Computed values

## aqueous cleavage of the Al-F bond of AlF2(H2O)3-F by F⁻, extra explicit waters: 3, etchant: 1 M, path: new group binds to the metal first
DLPNO-CCSD(T)/CBS//B3LYP-D4 plus ωB97M-V/SMD solvation results
remark: this method missed its lab check
reactant-complex free energy at 25 °C, referenced to the free reactants: 1.2 kJ/mol
ΔG of TS1 for Al-F bond formation at 25 °C with respect to the separate reactants: 26.4 kJ/mol
ΔG(separated reactants → intermediate) at 25 °C, with the bond still intact and a new ligand other than water on the metal: -26.0 kJ/mol
Gibbs energy at 25 °C of the second transition state, where the aluminum–fluorine bond breaks, referenced to infinitely separated reactants: 25.1 kJ/mol
ΔG of the product complex vs. separated reactants (25 °C): 1.8 kJ/mol

## hydrolysis of the Ge–O bond of Ge(OH)3-OSi(OH)3 (a cluster model of SiGe oxide) in aqueous solution, 3 additional explicit water molecules, pure water, associative mechanism
LC-ωPBE-D3(BJ)/SMD//B3LYP-D4 results
remark: this method missed its lab check
reactant-complex free energy at 25 °C, referenced to the free reactants: 8.1 kJ/mol
Gibbs free energy of the first intermediate (adduct) relative to the separated reactants at 25 °C: 24.7 kJ/mol
second-intermediate free energy referenced to the free reactants (adduct, 25 °C): 52.8 kJ/mol
G_rel of the 3rd intermediate (adduct, T = 25 °C, zero at isolated reactants): 41.6 kJ/mol
ΔG of the product complex vs. separated reactants (25 °C): 14.2 kJ/mol

## Si-O bond-breaking step for hydridosilsesquioxane (cluster model SiH2(OSiH3)-OSiH3) reacting with F⁻ in water, 3 extra explicit H2O, [etchant] = 1 M, associative pathway
PBE0-D3(BJ)/SMD//B3LYP-D4 results
remark: this method missed its lab check
reactant-complex free energy at 25 °C, referenced to the free reactants: 45.3 kJ/mol
G(adduct intermediate) − G(separated reactants) at 25 °C: 27.6 kJ/mol
ΔG of the product complex vs. separated reactants (25 °C): 39.9 kJ/mol

## the aqueous cleavage of the Si-N bond of SiF3-NHSi(OH)3 (a cluster model of silicon nitride) by HF2⁻, 3 further explicit waters, etchant at 1 mol/L, associative path
ωB97M-V/SMD//B3LYP-D4 results
remark: this method missed its lab check
reactant-complex free energy at 25 °C, referenced to the free reactants: 8.1 kJ/mol
Gibbs free energy of the first intermediate (adduct) relative to the separated reactants at 25 °C: -26.0 kJ/mol
relative Gibbs energy of TS2 (hydrogen transfer, 25 °C, separated reactants as zero): 2.9 kJ/mol
second-intermediate free energy referenced to the free reactants (adduct, 25 °C): -22.8 kJ/mol
Gibbs energy ΔG of transition state 3 (silicon–oxygen bond formation) at 25 °C with respect to the reactants at infinite separation: -14.6 kJ/mol
G_rel of the 3rd intermediate (adduct, T = 25 °C, zero at isolated reactants): -62.8 kJ/mol

## splitting of Si(OH)2F-OH at its Si-O bond by HF2⁻ dissolved in water, 3 extra explicit H2O, [etchant] = 1 M, associative pathway
PBE0-D3(BJ)/SMD//B3LYP-D4 results
remark: this method missed its lab check
reactant-complex free energy at 25 °C, referenced to the free reactants: -0.9 kJ/mol
ΔG‡(TS1) vs. separated reactants (Si–F formation + H transfer, 25 °C): 32.0 kJ/mol
Gibbs free energy of the first intermediate (adduct) relative to the separated reactants at 25 °C: 7.6 kJ/mol
Gibbs free energy change from the isolated reactants to the second transition state (involving 2 H transfers) at 25 °C: 23.2 kJ/mol
second-intermediate free energy referenced to the free reactants (adduct, 25 °C): 20.7 kJ/mol
ΔG‡ for Si-O bond cleavage via TS3 measured from the separated reactants at 25 °C: 28.9 kJ/mol

## F⁻-mediated splitting of Hf(OH)3-OHf(OH)3 (HfO2 model cluster) at its Hf–O bond under aqueous conditions, 1 further explicit water, etchant at 1 mol/L, a path on which the metal first binds the new group
PBE0-D3(BJ)/SMD//B3LYP-D4 results
remark: this method missed its lab check; includes the metal's uptake of water; the metal may hold too few waters; with so few waters the separated reactants lie too high, so the etchant seems too reactive; forms with a further bridge, which can be much lower, were left out
reactant-complex free energy at 25 °C, referenced to the free reactants: -31.6 kJ/mol
ΔG of TS1 for Hf-F bond formation at 25 °C with respect to the separate reactants: -26.9 kJ/mol
Gibbs energy change at 25 °C from the separated reactants to the first intermediate (bond uncleaved, metal bearing a new group other than water): -90.0 kJ/mol
relative Gibbs energy of TS2 (hydrogen transfer, 25 °C, separated reactants as zero): -38.2 kJ/mol
Gibbs free energy of the second intermediate (bond intact, new non-water ligand on the metal) relative to the separated reactants at 25 °C: -88.2 kJ/mol
ΔG‡ for Hf-O bond cleavage via TS3 measured from the separated reactants at 25 °C: -29.5 kJ/mol

## H3PO4-mediated aqueous-phase hydrolysis of the Si–N linkage in SiH-NH at one vertex of a cage-like silicon nitride cluster, Si4(NH)6, carrying H at its other vertices, 3 extra explicit H2O, [etchant] = 1 M, associative pathway
LC-ωPBE-D3(BJ)/SMD//B3LYP-D4 results
remark: this method missed its lab check
reactant-complex free energy at 25 °C, referenced to the free reactants: -15.5 kJ/mol
G(adduct intermediate) − G(separated reactants) at 25 °C: -21.9 kJ/mol
ΔG of the product complex vs. separated reactants (25 °C): -126.2 kJ/mol

## neutral Si–N bond hydrolysis in Si(OH)3–NHBH2 (SiBN cluster model) in water, 3 additional explicit water molecules, pure water, associative mechanism
PBE0-D3(BJ)/SMD//B3LYP-D4 results
remark: this method missed its lab check
reactant-complex free energy at 25 °C, referenced to the free reactants: 8.8 kJ/mol
G(adduct intermediate) − G(separated reactants) at 25 °C: 87.8 kJ/mol
ΔG_TS2 (Si-N breaking + H transfer, T = 25 °C, relative to the free reactants): 104.0 kJ/mol
ΔG of the product complex vs. separated reactants (25 °C): -31.2 kJ/mol

## scission by aqueous HF2⁻ of the Ge–N bond in a Ge(OH)3-NHGe(OH)3 cluster modeling the oxidized surface of germanium nitride, 3 extra explicit H2O, [etchant] = 1 M, associative pathway
ωB97M-V/SMD//B3LYP-D4 results
remark: this method missed its lab check
reactant-complex free energy at 25 °C, referenced to the free reactants: 21.1 kJ/mol
Gibbs free energy of the first intermediate (adduct) relative to the separated reactants at 25 °C: -2.9 kJ/mol
relative Gibbs energy of TS2 (hydrogen transfer, 25 °C, separated reactants as zero): 22.8 kJ/mol
second-intermediate free energy referenced to the free reactants (adduct, 25 °C): -21.5 kJ/mol
ΔG‡ for Ge-N bond cleavage via TS3 measured from the separated reactants at 25 °C: 6.1 kJ/mol
ΔG of the product complex vs. separated reactants (25 °C): -12.2 kJ/mol

## H2PO4⁻-mediated hydrolysis of the Si–O linkage in the SiO2 model compound Si(OH)2F-OSiH3 under aqueous conditions, 3 extra explicit H2O, [etchant] = 1 M, associative pathway
ωB97M-V/C-PCM//B3LYP-D4 results
remark: this method missed its lab check
reactant-complex free energy at 25 °C, referenced to the free reactants: -7.8 kJ/mol
ΔG of TS1 for Si-O bond formation at 25 °C with respect to the separate reactants: 37.9 kJ/mol
Gibbs free energy of the first intermediate (adduct) relative to the separated reactants at 25 °C: 24.1 kJ/mol
second-intermediate free energy referenced to the free reactants (adduct, 25 °C): 22.5 kJ/mol
Gibbs free energy of TS3 (Si-O bond cleavage and H transfer) relative to the separated reactants at 25 °C: 47.1 kJ/mol
ΔG of the product complex vs. separated reactants (25 °C): 14.9 kJ/mol

## the aqueous cleavage of the Si-O bond of SiF2-O in the ring SiF2O(SiH2O)2 (a cluster model of strained SiO2) by H3PO4, 3 further explicit waters, etchant at 1 mol/L, associative path
ωB97M-V/SMD//B3LYP-D4 results
remark: this method missed its lab check
reactant-complex free energy at 25 °C, referenced to the free reactants: 23.9 kJ/mol
Gibbs free energy of the first intermediate (adduct) relative to the separated reactants at 25 °C: 37.4 kJ/mol
relative Gibbs energy of TS2 (hydrogen transfer, 25 °C, separated reactants as zero): 46.4 kJ/mol
second-intermediate free energy referenced to the free reactants (adduct, 25 °C): 45.2 kJ/mol
ΔG‡ for Si-O bond cleavage via TS3 measured from the separated reactants at 25 °C: 47.7 kJ/mol
ΔG of the product complex vs. separated reactants (25 °C): 15.4 kJ/mol

## the aqueous cleavage of the Si-N bond of Si(NHSiH3)3-NH2 (a cluster model of silicon nitride) by H2F3⁻, 3 further explicit waters, etchant at 1 mol/L, associative path
ωB97M-V/SMD//B3LYP-D4 results
remark: this method missed its lab check
reactant-complex free energy at 25 °C, referenced to the free reactants: -2.3 kJ/mol
ΔG of TS1 for Si-F bond formation at 25 °C with respect to the separate reactants: 18.6 kJ/mol
G(adduct intermediate) − G(separated reactants) at 25 °C: -47.1 kJ/mol
ΔG_TS2 (Si-N breaking + H transfer, T = 25 °C, relative to the free reactants): -22.8 kJ/mol
ΔG of the product complex vs. separated reactants (25 °C): -84.5 kJ/mol

## Si–N bond cleavage in SiH3-NHSiH3 (a cluster model of H-rich nitride or polysilazane) by OH⁻ in aqueous solution, 3 extra explicit H2O, [etchant] = 1 M, associative pathway
DLPNO-CCSD(T)/CBS//B3LYP-D4 plus ωB97M-V/SMD solvation results
remark: this method missed its lab check
reactant-complex free energy at 25 °C, referenced to the free reactants: 34.3 kJ/mol
ΔG of TS1 for Si-O bond formation at 25 °C with respect to the separate reactants: 48.4 kJ/mol
G(adduct intermediate) − G(separated reactants) at 25 °C: 20.1 kJ/mol
ΔG_TS2 (Si-N breaking + H transfer, T = 25 °C, relative to the free reactants): 45.0 kJ/mol
ΔG of the product complex vs. separated reactants (25 °C): -30.6 kJ/mol

## aqueous GeH3-H + OH⁻ reaction (Ge-H bond broken), 3 extra explicit H2O, [etchant] = 1 M, associative pathway
PBE0-D3(BJ)/SMD//B3LYP-D4 results
remark: this method missed its lab check
reactant-complex free energy at 25 °C, referenced to the free reactants: 28.5 kJ/mol
Gibbs free energy of the first intermediate (adduct) relative to the separated reactants at 25 °C: 104.7 kJ/mol
G(INT2) − G(separated reactants) at 25 °C (bond broken, new group on the center): 106.1 kJ/mol
relative Gibbs energy of the third transition state (hydrogen transfer, 25 °C, separated reactants = 0): 107.4 kJ/mol
ΔG of the product complex vs. separated reactants (25 °C): 20.7 kJ/mol

## the aqueous cleavage of the Si-H bond of Si(GeH3)2(OH)-H (a cluster model of SiGe) by HF, 3 further explicit waters, etchant at 1 mol/L, associative path
PBE0-D3(BJ)/SMD//B3LYP-D4 results
remark: this method missed its lab check
reactant-complex free energy at 25 °C, referenced to the free reactants: 11.8 kJ/mol
Gibbs activation energy ΔG‡ of TS1 measured from the separate reactants (2 H transfers with formation of the Si-F bond, 25 °C): 58.0 kJ/mol
G(adduct intermediate) − G(separated reactants) at 25 °C: 54.8 kJ/mol
Gibbs free energy ΔG at 25 °C of the second transition state, in which the Si–H bond breaks and hydrogen is transferred, referenced to infinitely separated reactants: 63.3 kJ/mol
ΔG of the product complex vs. separated reactants (25 °C): -61.3 kJ/mol

## aqueous-phase scission of the aluminum–nitrogen bond in Al(OH)2(H2O)-NHAl(OH)2(H2O) (a molecular model for AlN) by HF, extra explicit waters: 3, etchant: 1 M, path: new group binds to the metal first
ωB97M-V/SMD//B3LYP-D4 results
remark: this method missed its lab check; includes the metal's uptake of water; the metal may hold too few waters; forms with a further bridge, which can be much lower, were left out
reactant-complex free energy at 25 °C, referenced to the free reactants: -8.3 kJ/mol
ΔG‡(TS1) vs. separated reactants (Al–F formation + H transfer, 25 °C): 11.1 kJ/mol
ΔG(separated reactants → intermediate) at 25 °C, with the bond still intact and a new ligand other than water on the metal: -42.5 kJ/mol
Gibbs energy at 25 °C of the second transition state, where the aluminum–nitrogen bond breaks, referenced to infinitely separated reactants: 3.2 kJ/mol
ΔG of the product complex vs. separated reactants (25 °C): -78.4 kJ/mol

## AcOOH oxidation in aqueous medium of the Ge–Si bond in a cluster mimicking SiGe beneath a native oxide film (Ge(OSiH3)2(SiH3)-SiH3), with 3 extra water molecules treated explicitly, 1 mol L⁻¹ etchant, oxidation via a multistep mechanism
r2SCAN-D4/SMD//B3LYP-D4 results
remark: this method missed its lab check
reactant-complex free energy at 25 °C, referenced to the free reactants: 22.8 kJ/mol
Gibbs activation energy ΔG‡ of TS1 measured from the separate reactants (3 H transfers with formation of the Ge-O bond, 25 °C): 52.7 kJ/mol
Gibbs free energy of the first intermediate (adduct) relative to the separated reactants at 25 °C: 50.5 kJ/mol
Gibbs energy of the second transition state relative to the separated reactants (Si-O forms and Ge-O breaks, 25 °C): 73.0 kJ/mol
Gibbs energy of the second intermediate relative to the separated reactants (with the bond whole, 25 °C): 54.8 kJ/mol
Gibbs energy of the third transition state relative to the separated reactants (Ge-O forms, Ge-Si breaks, O-O breaks and H transfer, 25 °C): 44.8 kJ/mol

## aqueous Si–O bond cleavage by H2O, assisted by H3PO4, in the low-k organosilicate model cluster Si(CH3)2(OH)-OSi(OH)3, 3 extra explicit H2O, [etchant] = 1 M, associative pathway
ωB97M-V/C-PCM//B3LYP-D4 results
remark: this method missed its lab check
reactant-complex free energy at 25 °C, referenced to the free reactants: 14.0 kJ/mol
G(adduct intermediate) − G(separated reactants) at 25 °C: 101.2 kJ/mol
ΔG of the product complex vs. separated reactants (25 °C): 19.4 kJ/mol

## water attack on SiH(GeH3)2–H (molecular model of SiGe) with Si–H bond scission in the aqueous phase, microsolvated by 3 additional waters, in pure water, direct adduct-free channel
ωB97M-V/C-PCM//B3LYP-D4 results
remark: this method missed its lab check
reactant-complex free energy at 25 °C, referenced to the free reactants: 35.2 kJ/mol
Gibbs energy of the activated complex minus that of the isolated reactants at 25 °C (Si–O formation and Si–H rupture with 4-fold hydrogen transfer): 138.3 kJ/mol
ΔG of the product complex vs. separated reactants (25 °C): -28.3 kJ/mol

## the aqueous cleavage of the Si-H bond of Si(OSiH3)2(SiH3)-H (a cluster model of silicon's native oxide) by water, 3 further explicit waters, in pure water, associative path
r2SCAN-D4/SMD//B3LYP-D4 results
remark: this method missed its lab check
reactant-complex free energy at 25 °C, referenced to the free reactants: 26.9 kJ/mol
Gibbs activation energy ΔG‡ of TS1 measured from the separate reactants (2 H transfers with formation of the Si-O bond, 25 °C): 72.2 kJ/mol
G(adduct intermediate) − G(separated reactants) at 25 °C: 65.0 kJ/mol
ΔG(TS2) vs. separated reactants (Si-H breaks, 2 H transfers, 25 °C): 73.0 kJ/mol
ΔG of the product complex vs. separated reactants (25 °C): -82.3 kJ/mol

## Ge(GeH3)2(OH)–H + HF reaction in water (Ge–H cleavage, germanium cluster model), microsolvated by 3 additional H2O, c(etchant) = 1 mol/L, direct path without an adduct
ωB97M-V/C-PCM//B3LYP-D4 results
remark: this method missed its lab check
reactant-complex free energy at 25 °C, referenced to the free reactants: 25.3 kJ/mol
transition-state Gibbs energy with respect to the separated reactants at 25 °C (Ge-F bond forming, Ge-H bond breaking, hydrogen transfer): 129.0 kJ/mol
ΔG of the product complex vs. separated reactants (25 °C): 0.3 kJ/mol

## F⁻-mediated splitting of Ge(OH)3-SiH3 (SiGe model cluster) at its Ge–Si bond under aqueous conditions, 3 extra explicit H2O, [etchant] = 1 M, associative pathway
ωB97M-V/C-PCM//B3LYP-D4 results
remark: this method missed its lab check
reactant-complex free energy at 25 °C, referenced to the free reactants: 11.1 kJ/mol
ΔG of TS1 for Ge-F bond formation at 25 °C with respect to the separate reactants: 23.5 kJ/mol
Gibbs free energy of the first intermediate (adduct) relative to the separated reactants at 25 °C: 14.8 kJ/mol
Gibbs energy at 25 °C of the second transition state, where the germanium–silicon bond breaks, referenced to infinitely separated reactants: 125.6 kJ/mol
G(INT2) − G(separated reactants) at 25 °C (bond broken, new group on the center): 119.7 kJ/mol
relative Gibbs energy of the third transition state (hydrogen transfer, 25 °C, separated reactants = 0): 120.9 kJ/mol

## splitting of Si(CH3)3–OH (a cluster mimicking low-k organosilica) at the Si–O bond by F⁻ in water, 3 extra explicit H2O, [etchant] = 1 M, associative pathway
LC-ωPBE-D3(BJ)/SMD//B3LYP-D4 results
remark: this method missed its lab check
reactant-complex free energy at 25 °C, referenced to the free reactants: 30.2 kJ/mol
ΔG of TS1 for Si-F bond formation at 25 °C with respect to the separate reactants: 91.4 kJ/mol
G(adduct intermediate) − G(separated reactants) at 25 °C: 76.8 kJ/mol
Gibbs energy at 25 °C of the second transition state, where the silicon–oxygen bond breaks, referenced to infinitely separated reactants: 105.7 kJ/mol
ΔG of the product complex vs. separated reactants (25 °C): 78.7 kJ/mol

## F⁻-mediated splitting of SiF3-OSi(OSiH3)3 (SiO2 model cluster) at its Si–O bond under aqueous conditions, 3 extra explicit H2O, [etchant] = 1 M, associative pathway
ωB97M-V/SMD//B3LYP-D4 results
remark: this method missed its lab check
reactant-complex free energy at 25 °C, referenced to the free reactants: 28.5 kJ/mol
Gibbs free energy of the first intermediate (adduct) relative to the separated reactants at 25 °C: -40.1 kJ/mol
ΔG‡(TS2) with respect to the separated reactants for Si–O bond formation at 25 °C: -24.2 kJ/mol
second-intermediate free energy referenced to the free reactants (adduct, 25 °C): -43.8 kJ/mol
Gibbs free energy of TS3 (3 H transfers) relative to the separated reactants at 25 °C: -3.7 kJ/mol
G_rel of the 3rd intermediate (adduct, T = 25 °C, zero at isolated reactants): -15.5 kJ/mol

## reaction Ge(OH)3-GeH3 + H2O (Ge-Ge cleavage, aqueous, Ge cluster model), 3 additional explicit water molecules, pure water, associative mechanism
ωB97M-V/SMD//B3LYP-D4 results
remark: this method missed its lab check
reactant-complex free energy at 25 °C, referenced to the free reactants: 15.0 kJ/mol
Gibbs free energy of the first intermediate (adduct) relative to the separated reactants at 25 °C: 90.5 kJ/mol
ΔG‡ of TS2 (Ge–Ge scission, 25 °C) measured from the separated reactants: 156.9 kJ/mol
G(INT2) − G(separated reactants) at 25 °C (bond broken, new group on the center): 155.3 kJ/mol
Gibbs free energy of TS3 (2 H transfers) relative to the separated reactants at 25 °C: 160.3 kJ/mol
ΔG of the product complex vs. separated reactants (25 °C): 17.6 kJ/mol

## aqueous cleavage of the Si-O bond of Si(OH)2-O in the ring Si(OH)2O(Si(OH)2O)2 (a cluster model of strained SiO2) by HF with H3O⁺, associative mechanism, 3 additional explicit waters, preformed etchant complex at 1 mol/L
ωB97M-V/SMD//B3LYP-D4 results
remark: this method missed its lab check
reactant-complex free energy at 25 °C, referenced to the free reactants: 15.4 kJ/mol
ΔG‡(TS1) vs. separated reactants (Si–F formation + H transfer, 25 °C): 49.1 kJ/mol
Gibbs free energy of the first intermediate (adduct) relative to the separated reactants at 25 °C: 34.6 kJ/mol
second-intermediate free energy referenced to the free reactants (adduct, 25 °C): 34.0 kJ/mol
ΔG‡ for Si-O bond cleavage via TS3 measured from the separated reactants at 25 °C: 34.9 kJ/mol
ΔG of the product complex vs. separated reactants (25 °C): -1.7 kJ/mol

## the aqueous cleavage of the Si-O bond of Si(CH2Cl)(OH)2-OSiH3 (a cluster model of a low-k film or a silane's monolayer) by HF, 3 further explicit waters, etchant at 1 mol/L, associative path
LC-ωPBE-D3(BJ)/SMD//B3LYP-D4 results
remark: this method missed its lab check
reactant-complex free energy at 25 °C, referenced to the free reactants: 18.8 kJ/mol
Gibbs activation energy ΔG‡ of TS1 measured from the separate reactants (2 H transfers with formation of the Si-F bond, 25 °C): 56.3 kJ/mol
Gibbs free energy of the first intermediate (adduct) relative to the separated reactants at 25 °C: 55.1 kJ/mol
second-intermediate free energy referenced to the free reactants (adduct, 25 °C): 47.9 kJ/mol
ΔG of the product complex vs. separated reactants (25 °C): 19.8 kJ/mol

## aqueous-phase scission of the titanium–oxygen bond in TiF3-OTi(OH)3 (a molecular model for TiO2) by HF, extra explicit waters: 3, etchant: 1 M, path: new group binds to the metal first
r2SCAN-D4/SMD//B3LYP-D4 results
remark: this method missed its lab check; includes the metal's uptake of water; the metal may hold too few waters; forms with a further bridge, which can be much lower, were left out
reactant-complex free energy at 25 °C, referenced to the free reactants: -23.6 kJ/mol
Gibbs activation energy ΔG‡ of TS1 measured from the separate reactants (2 H transfers with formation of the Ti-F bond, 25 °C): -0.4 kJ/mol
ΔG(separated reactants → intermediate) at 25 °C, with the bond still intact and a new ligand other than water on the metal: -61.4 kJ/mol
ΔG of the product complex vs. separated reactants (25 °C): -47.4 kJ/mol

## HF-aided reaction of Si(OH)3-NHSiH3 (SiN cluster model) with liquid water to break the Si-N bond, 3 extra explicit H2O, [etchant] = 1 M, associative pathway
PBE0-D3(BJ)/SMD//B3LYP-D4 results
remark: this method missed its lab check
reactant-complex free energy at 25 °C, referenced to the free reactants: 19.3 kJ/mol
ΔG of TS1 for Si-O bond formation at 25 °C with respect to the separate reactants: 51.9 kJ/mol
G(adduct intermediate) − G(separated reactants) at 25 °C: 31.9 kJ/mol
ΔG of the product complex vs. separated reactants (25 °C): -29.2 kJ/mol

## scission of the Si-N bond of Si(NH2)2(OH)-NHSiH3 (a Si3N4 model cluster) by H2PO4⁻ in aqueous solution, 3 extra explicit H2O, [etchant] = 1 M, associative pathway
ωB97M-V/SMD//B3LYP-D4 results
remark: this method missed its lab check
reactant-complex free energy at 25 °C, referenced to the free reactants: 9.1 kJ/mol
ΔG‡(TS1) vs. separated reactants (Si–O formation + H transfer, 25 °C): 40.2 kJ/mol
Gibbs free energy of the first intermediate (adduct) relative to the separated reactants at 25 °C: -26.5 kJ/mol
relative Gibbs energy of TS2 (hydrogen transfer, 25 °C, separated reactants as zero): 0.0 kJ/mol
second-intermediate free energy referenced to the free reactants (adduct, 25 °C): -11.7 kJ/mol
ΔG of the product complex vs. separated reactants (25 °C): -24.0 kJ/mol

## the aqueous cleavage of the Si-F bond of Si(SiH3)3-F (a cluster model of silicon after a halogen's etch) by OH⁻, 3 further explicit waters, etchant at 1 mol/L, associative path
LC-ωPBE-D3(BJ)/SMD//B3LYP-D4 results
remark: this method missed its lab check
reactant-complex free energy at 25 °C, referenced to the free reactants: 23.0 kJ/mol
G(adduct intermediate) − G(separated reactants) at 25 °C: -10.4 kJ/mol
Gibbs energy at 25 °C of the second transition state, where the silicon–fluorine bond breaks, referenced to infinitely separated reactants: -1.4 kJ/mol
ΔG of the product complex vs. separated reactants (25 °C): -35.4 kJ/mol

## OH⁻-induced splitting of Si(OH)3-OSiH3 (SiO2 model cluster) at its Si–O bond under aqueous conditions, 4 extra explicit H2O, [etchant] = 1 M, associative pathway
LC-ωPBE-D3(BJ)/SMD//B3LYP-D4 results
remark: this method missed its lab check
reactant-complex free energy at 25 °C, referenced to the free reactants: -20.3 kJ/mol
ΔG‡(TS1) vs. separated reactants (Si–O formation + H transfer, 25 °C): 47.0 kJ/mol
G(adduct intermediate) − G(separated reactants) at 25 °C: 8.2 kJ/mol
Gibbs energy at 25 °C of the second transition state, where the silicon–oxygen bond breaks, referenced to infinitely separated reactants: 33.2 kJ/mol
ΔG of the product complex vs. separated reactants (25 °C): -12.8 kJ/mol